Calculated properties

Crystal	Symmetry	Functional	r2SCAN phonon-limited temperature coefficient of resistivity α at 300 K with any correction for spin-orbit coupling [% per K]
CdHf₂	I4/mmm, no. 139	Ziman's formula (on r2SCAN's electron-phonon coupling, with PBEsol's spin-orbit correction)	0.346
milotaite (PdSbSe)	-	Ziman's formula (on r2SCAN's electron-phonon coupling, with PBEsol's spin-orbit correction)	0.355